At the DFT-HSE06 level, interstitial B near the interface of Si4O5N2 on Si(001) (0.5 Å into the amorphous Si4O5N2 from interface 2, bonded to 1 O + 2 Si at charge +1, bonded to 1 N + 1 O + 1 Si at charge -1) (remark: one site in one model; this method missed its lab check) shows a one third of the trace of the 29Si hyperfine tensor A, atom with the most spin, charge state 0 of -207.8 MHz.
According to r2SCAN+rVV10//rev-vdW-DF2, the reaction Rh(EtCp)(CO)2* → Rh(cyclo[C(CHCH3)CHCHCHCH])(CO)2* + H* on Rh(111) precovered with 7.6 CO per nm² (cell cross-section 1.57 nm^2) (remark: the same calculation in rev-vdW-DF2 missed its lab check on clean surfaces' barriers; the slab's lower magnetic state isn't used) has a forward barrier E_a,fwd, referenced to the adsorbed reactant of 0.56 eV and a transition-state energy relative to that on the clean surface, both referenced to the gas phase of 0.39 eV.
At the LAK on r2SCAN geometries level, an O atom (bonded to 3 Ga; 3.20 Å from the defect) at an O vacancy (charge 0; the missing O was bonded to 1 Ga and 2 Zn; nearest metals Ga at 1.5 Å, Zn at 1.6 Å, Zn at 2.5 Å, Ga at 3.2 Å and Ga at 3.5 Å) in non-crystalline Ga-Zn oxide of metal composition Ga:Zn = 5:1 (remark: such values missed their lab check; a learned potential made the glass) shows an electric quadrupole coupling constant C_Q of the O-17 nucleus of 6.11 MHz.
At the DFT-HSE06 level, Ru on Mg's site in MgZnO2 (space group Pmc21) (an ordered alloy) shows a lowest stable defect charge state of 0.00 e.
According to DFT-r2SCAN, an O atom (bonded to 3 In and 1 Ga; 3.96 Å from the defect) at an O vacancy with one H 2.1 Å away (charge -1; as H on metal; the missing O was bonded to 3 In; the metals nearest to the vacant site are In at 1.8 Å, In at 2.1 Å, In at 2.5 Å, In at 3.7 Å and In at 3.7 Å) in amorphous In-Ga-Zn-O (In:Ga:Zn = 3:1:2) (remark: not checked against measurements; a learned potential made the glass; the structure isn't a minimum in HSE06; it may ionize in a larger cell; metals trap two of the electrons, and in HSE06 such forms are almost never as stable as charge +1; without the cell's charged background, about 0.2 eV higher per unit of positive charge; with the core hole its sign may differ) has an initial-state ΔBE(O 1s) vs. the O mean in the defect-free film of 0.42 eV and an O 1s BE shift (initial state only, same atom, defective minus pristine) of -0.03 eV.
According to PW6B95-D3(BJ)//ωB97X-D3(BJ), an intermediate of the gas-phase ligand exchange Rh(acac)(cod) + SiCl4 → Rh(cod)Cl + SiCl3OC(CH3)(CHC(CH3)(O)) (singlet, with both the old and the new bonds; acac: acetylacetonate, cod: 1,5-cyclooctadiene) (remark: not checked against measurements) has a ΔH_298 with respect to the isolated reactants of 17.6 kJ/mol.
According to a mean-field microkinetic model on rev-vdW-DF2 (worse than guessing on published processes), the Ru(DMPD)(EtCp)/H2O thermal ALD process for Ru on Ru(10-15) (doses: 10 Pa for 2 s then 100 Pa for 10 s, with 5 s purges, dmpd: 2,4-dimethylpentadienyl) (remark: this model missed its lab check; every site acts as a step edge in the model; the precursor already loosens a ligand as it lands; the model has no sink for the precursor's carbon, so any that stays limits growth; self-limited growth) has a net GPC (Ru, 300 °C) of 1.7 atoms/nm² and a net GPC (Ru, 400 °C) of 1.9 atoms/nm².
According to rev-vdW-DF2//r2SCAN+rVV10, the reaction Hf(acac)4* → Hf vacancy + Hf(acac)4(g) at a top Hf atom (originally bonded to 6 F) on (-111) surface of HfF4 (1.78 nm^2 surface supercell) (remark: not checked against measurements; a state may be metastable; crowded by its periodic images) has an etch product desorption energy of 2.41 eV.
According to r2SCAN+rVV10, BCl3 adsorbed at the bare (100) facet of TiC (intact molecule, surface coverage 0.82 nm^-2) has a substrate deformation energy E_def,sub of 0.30 eV, a ΔE_def of the adsorbate of 2.75 eV, a ΔE_int of the deformed adsorbate and slab of -5.00 eV, a non-local van der Waals contribution to the adsorption energy of -0.46 eV, an adsorption-induced change in zero-point energy of 0.01 eV and a maximum adsorbate vibrational wavenumber (harmonic approximation) of 857 cm^-1.
According to r2SCAN+rVV10, polar orthorhombic (Pca21) HfO2 with Ba on 6.25% of the cation sites and compensating vacancies on 3.12% of the O sites ((001) film at +2% biaxial strain, one quasi-random Hf30Ba2O62 cell, lowest unconstrained path found for polarization reversal in 32 formula units) (remark: not checked against measurements) has a ΔE_sw (switching barrier) of 31.6 meV per formula unit.
At the HSE06 on r2SCAN geometries level, an In atom (bonded to 5 O; 3.84 Å from the defect) at an O vacancy holding two H (charge +2; as one H on metal and a hydroxyl; the missing O was bonded to 2 In and 1 Ga; nearest metals Ga at 1.8 Å, In at 2.0 Å, In at 2.3 Å, In at 3.2 Å and In at 3.5 Å) in amorphous In-Ga-Zn oxide (In:Ga:Zn = 10:1:1) (remark: such values missed their lab check, which had only other elements; a learned potential made the glass) shows a ¹¹⁵In nuclear quadrupole coupling constant (C_Q) of 236 MHz.
At the r2SCAN+rVV10 level, ZrO2 (polar orthorhombic Pca2₁) doped with Sr on 6.25% of the cation sublattice and charge-balanced by vacancies on 3.12% of O sites (epitaxial constraint: polar phase (111), biaxial strain -2%, orientation of lowest energy for this phase, 1 SQS, Zr30Sr2O62) shows an effective coordination number of strontium of 6.6, a mean interatomic distance from Sr to its bonded neighbors of 2.453 Å, an effective coordination number of zirconium of 6.5, a mean interatomic distance from Zr to its bonded neighbors of 2.126 Å, an effective coordination number of oxygen of 3.3 and a mean interatomic distance from O to its bonded neighbors of 2.129 Å.
According to r2SCAN molecular dynamics, the recoil ejection of GeF from the surface of F-modified Ge(100) (4.7 F atoms/nm² added to the clean p(2×2) buckled-dimer surface) (1.28 nm² cell, 0 K, one simulation of a 6.046 eV kick along the outward normal to the whole GeF unit, which is anchored by 3 Ge-Ge bonds and whose Ge sits 1.64 Å below the top atom) has a maximum substrate atom displacement at the moment of GeF escape of 1.34 Å.
At the HSE06 ΔSCF on r2SCAN+rVV10 geometries level, a surface O atom (bonded to 2 Al, and to Hf of the adsorbate; level with the adsorbate-free surface's top heavy atom; O-Al 1.83 to 1.91 Å, O-adsorbate Hf 1.92 Å) beside the adsorbed product of the step O-H* + O-HfCl3* → (O)2HfCl2* + HCl (earlier: HfCl4 binds at O-H and loses Cl as HCl) on hydroxylated (0001) surface of α-Al2O3 with a bridging OH density of 15.3 nm⁻² (surface concentration Γ = 0.73 nm⁻²) (remark: its lab check passed, but had no case like this; the product may have lower forms) shows an E_B(O 1s) (adsorbate-free surface E_vac = 0, calibrated to one experimental line) of 534.19 eV and a XPS chemical shift of O 1s from the substrate component of 0.03 eV.
According to DFT-r2SCAN, the (N(O) + Nb(Sn)) complex in rutile SnO2 (space group P42/mnm) (charge 0, Cs symmetry, local vibrational mode: the only one, mainly a stretch of Nb-N) has a kinetic energy distribution (KED) fraction for the N atom in the defect of 0.78, a kinetic energy fraction of the mode localized on a Nb neighbor at 1.86 Å from the defect N of 0.04 and a tilt of the defect N atom's oscillation direction away from the c-axis of 56 degrees.
At the r2SCAN+rVV10 on rescaled r2SCAN geometries level, P trapped at a vacancy in Pd (space group Fm-3m) (P next to 8 Pd, including the vacancy's formation, P taken from P2 gas) (remark: not checked against measurements; run without spin, though r2SCAN would give the crystal moments) shows a heat of solution without zero-point correction of -2.13 eV and an E_sol incl. r2SCAN ZPE of -2.12 eV.
According to HSE06 + one-dimensional multiphonon theory, Si on Hf's site next to a vacancy of O in monoclinic HfO2 (space group P21/c) (on the O site with 3 Hf neighbours at a mean 2.08 Å, net spin 0 μB at charge 0 and 1 μB at charge -1) (remark: one vibration describes it poorly; from an extrapolated curve; near or past the s-wave limit, so it only shows fast capture; such values missed their lab check badly, and real capture can be far faster) has a direct non-radiative multiphonon capture cross-section for electrons at 300 K, defect initially in charge state 0 of 1.1e-14 cm², a direct non-radiative multiphonon capture cross-section for electrons at 150 K, defect initially in charge state 0 of 1.1e-14 cm², a direct non-radiative multiphonon capture cross-section for electrons at 450 K, defect initially in charge state 0 of 1.2e-14 cm², a C_n (300 K, direct multiphonon capture, defect charge q = 0 before capture) of 1.1e-07 cm³/s and an activation energy of the electron capture cross-section near 300 K, charge state 0 of 0.00 eV.
According to optB88-vdW//rev-vdW-DF2, AlCl on Al/Ru-terminated RuAl(110) (remark: the same calculation in rev-vdW-DF2 missed its lab check on binding energies) has a harmonic Gibbs free energy of adsorption at 10 Pa and 200 °C of -1.76 eV, a harmonic Gibbs free energy of adsorption at 10 Pa and 300 °C of -1.53 eV and a harmonic Gibbs free energy of adsorption at 10 Pa and 400 °C of -1.30 eV.
According to r2SCAN+rVV10 on r2SCAN geometries, an interstitial Rh atom in a-SiOₓ (x = 1.75) (average of the lowest-energy sites of the cells) (remark: not checked against measurements; the glass is a bond-switching model; charge or spin leaves the guest in some cells; an electronic state is unsure; inside a band) has a (3+/2+) CTL above the VBM of -1.12 eV.
According to DFT-r2SCAN, the 6 Ga atoms in amorphous In-Ga-Zn-O (In:Ga:Zn = 5:1:6) (defect-free quenched configuration #7) (remark: such values missed their lab check; a learned potential made the glass) has an average magnitude of the ⁷¹Ga quadrupole coupling constant C_Q over all Ga atoms of 12.6 MHz.
According to r2SCAN-D4//ωB97X-D3(BJ), the gas-phase protolysis Hf(N(CH3)2)4 + (CH3)2NNH2 → Hf(CH3N(CH3)NH)(N(CH3)2)3 + HN(CH3)2 (remark: the same calculation in ωB97M-V missed its lab check on activation energies) has an enthalpy of the singlet transition state relative to the separated reactants at 298 K of -30.6 kJ/mol.
At the DFT-HSE06 level, a Pt(i) center in Ge4SeS3 (space group P-1) (ordered structure, atoms exchanged with the bulk elements) (remark: a lower state may be missing; a hybrid suits this metal reservoir poorly; not checked against measurements) shows a defect formation enthalpy with the Fermi energy at midgap of 0.14 eV, a stable charge state q at midgap E_F of 0.00 e, a formation energy in the +2 charge state with the Fermi level at the valence band maximum of -0.74 eV and a formation energy in the 0 charge state with the Fermi level at the valence band maximum of 0.14 eV.
At the G0W0@ωB97X-D3(BJ)//ωB97X-D3(BJ) level, gaseous tBuNH2 (name: tert-butylamine) shows a binding energy of occupied level 7 counted down from the HOMO, degenerate levels counted once of 14.0 eV, a binding energy of occupied level 8 counted down from the HOMO, degenerate levels counted once of 14.7 eV, a binding energy of occupied level 9 counted down from the HOMO, degenerate levels counted once of 15.3 eV, a binding energy of occupied level 10 counted down from the HOMO, degenerate levels counted once of 15.9 eV, a binding energy of occupied level 11 counted down from the HOMO, degenerate levels counted once of 16.7 eV and a binding energy of occupied level 12 counted down from the HOMO, degenerate levels counted once of 18.5 eV.
At the DFT-HSE06 level, interstitial Mg in diamond cubic Si (space group Fd-3m) (charge +1, spin 1/2, about Td symmetry, nucleus: Si with 4 Si at 2.35 to 2.36 Å, 7.09 Å from the atom with the most spin, mean of 12 alike) (remark: probably depends on the cell's size; sensitive to the k-mesh) shows a local spin population from Voronoi analysis of 0.005 electrons.
At the harmonic transition-state theory on RPBE//rev-vdW-DF2 level, the reaction AlH3(N(CH3)3)* → AlH3* + N(CH3)3* on Al/Co-terminated CoAl(110) precovered with 6.6 CO per nm² (cell cross-section 0.91 nm^2) (remark: no saddle, and the path may rise further; may be too fast, as any rise to the separated fragments isn't counted) shows a decadic logarithm of the forward rate coefficient in s⁻¹ at 200 °C of 7.9, a decadic logarithm of the forward rate coefficient in s⁻¹ at 300 °C of 8.9, a decadic logarithm of the forward rate coefficient in s⁻¹ at 400 °C of 9.7 and a log10 γ (reaction probability per gas-phase collision with the surface, no blocking by the layer, 300 °C) of 0.0.
According to r2SCAN ΔSCF, a Zn atom (neighbours O at 1.87, 2.00, 2.04 and 2.15 Å; nearest metal In at 3.11 Å; 2.43 Å from the defect) at interstitial H (charge +1; as a hydroxyl; nearest metals Zn at 2.4 Å, Zn at 2.5 Å, In at 2.6 Å, Ga at 2.6 Å and Ga at 2.8 Å) in amorphous In-Ga-Zn-O (In:Ga:Zn = 4:1:1) (remark: not checked against measurements; a learned potential made the glass; without the cell's charged background, about 0.2 eV higher per unit of positive charge) has a Zn 2p core-level shift (CLS) from the mean Zn binding energy in the pristine film of 0.30 eV.
At the r2SCAN with HSE06 band edges level, a Nb(Mg) center in MgAl2O4 spinel (space group Fd-3m) (optimal growth conditions for doping, Nb at -0.27 eV and Mg at -2.07 eV on a chemical-potential scale where the pure elements are 0) (remark: the defect may not keep this charge in a larger cell; not checked against measurements) shows a formation energy in the -3 charge state with the Fermi level at the valence band maximum of 26.78 eV.
According to TASK on r2SCAN+rVV10 geometries, 2H-MoS2 (P63/mmc) with 6.25% of the S atoms replaced by Sb (2.3×10²¹ cm⁻³) (layered bulk, neutral dopants in a periodic supercell, undoped r2SCAN+rVV10 lattice parameters, without SOC) (remark: not checked against measurements; its carriers are neither clearly free nor bound) has a ΔE_VBM (doped minus undoped, host cores aligned) of 0.202 eV, an unfolded spectral weight of the valence band maximum of 91 %, a VBM weight on Sb of 4.4 %, a spin splitting at the top of the valence band (E_minority − E_majority) of 0.064 eV, a shift of the conduction band minimum on doping, referenced to the host atomic cores of -0.008 eV and a conduction-band-edge spectral weight after doping of 88 %.
According to RPBE//rev-vdW-DF2, the reaction W(CH3)6(g) + (CH3)2NNH2(g) → W(s) + CH3NCH2(g) + HCN(g) + 5 CH4(g) (remark: this method missed its lab check, putting depositions too far uphill) has an E_elec(products) − E_elec(reactants) of -5.20 eV, a reaction Gibbs energy at 200 °C with all gaseous species at partial pressures of 1 bar of -8.70 eV, a reaction Gibbs energy at 300 °C with all gaseous species at partial pressures of 1 bar of -9.37 eV and a reaction Gibbs energy at 400 °C with all gaseous species at partial pressures of 1 bar of -10.03 eV.
According to DFT-r2SCAN, an O atom (bonded to 1 In and 2 Ga; 3.84 Å from the defect) at an O vacancy holding two H (charge +2; as one H on metal and a hydroxyl; the missing O was bonded to 2 Ga; nearest metals Ga at 1.8 Å, Ga at 2.0 Å, Ga at 2.7 Å, In at 3.3 Å and In at 3.5 Å) in non-crystalline In-Ga oxide of metal composition In:Ga = 1:2 (remark: not checked against measurements; a learned potential made the glass; without the cell's charged background, about 0.2 eV higher per unit of positive charge; with the core hole its sign may differ) has an initial-state ΔBE(O 1s) vs. the O mean in the defect-free film of -0.17 eV and an O 1s BE shift (initial state only, same atom, defective minus pristine) of 0.03 eV.
According to r2SCAN+rVV10, the etch step *Ti + *OH + HF(g) → *Ti-F + H2O(g) (HF turning OH into H2O) on hydroxylated anatase TiO2(001) surface with 4.7 terminal OH per square nanometre (1.28 nm^2 surface supercell) has a ΔZPE_ads (before reaction) of 0.08 eV and a zero-point contribution to the reaction energy with reactants and products both at infinite separation of 0.00 eV.
According to LAK on r2SCAN geometries, a Ga atom (bonded to 5 O; 3.89 Å from the defect) at an O vacancy holding one H (charge +1; as H on metal; the missing O was bonded to 2 Ga and 1 Zn; nearest metals Zn at 1.6 Å, Ga at 1.7 Å, Ga at 3.1 Å, Ga at 3.1 Å and Ga at 3.3 Å) in amorphous In-Ga-Zn oxide (In:Ga:Zn = 1:4:1) (remark: such values missed their lab check; a learned potential made the glass) has a ⁷¹Ga quadrupole coupling constant (C_Q) of -13.5 MHz.